DFT results

Task: estimate the DFT-r2SCAN result for Si diffusion along the Σ13 (31-40)[0001] symmetric tilt grain boundary in hcp Ru (remark: this method missed its lab check).
Answer: total activation energy for diffusion along [0001] 2.70 eV, total activation energy for diffusion along [5-720] 3.45 eV, change in diffusion activation energy from bulk to boundary (direction of lowest activation energy) -1.62 eV and segregation-corrected activation energy difference, Q_gb + E_seg − Q_bulk (easiest direction) -3.07 eV